Compound  Case  Functional  Remark  Core-level Ru 3d5/2 binding energy (from the Fermi level, calibrated to one measured line) [eV]  Core-level Ru 3d5/2 binding-energy shift (relative to the substrate's own line) [eV]
(2×2)-O_hcp/Ru(0001) at θ_O = 0.25  surface Ru atom (bonded to H and 9 Ru, and to Al of the adsorbate; 1.2 Å below the adsorbate-free surface's top heavy atom) beside reacted AlHMe2 (split into CH4Al (on O and Ru) and CH3 (on Ru)), adsorbate coverage of 0.99 per nm²  PBEsol ΔSCF on r2SCAN+rVV10 geometries  its lab check passed, but had no case like this; other products may be lower  279.71  -0.28